{"formula": "KNbSi2O7", "sg": "P4bm, no. 100", "xc": "HSE06", "calculated band gap [eV]": 5.27}